Calculated properties

Formula & Space group & Theory & Energy offset between the first and second valence bands [eV] \\
\hline
K3TeO3F3 & R3 & r2SCAN & 0.13 \\
Nd2Hf2O5S2 & I4/mmm & r2SCAN & 0.00 \\
C13H9NO2 & P21 & r2SCAN+rVV10 & 0.00 \\
Mg2V2O7 & C2/c & r2SCAN & 0.00 \\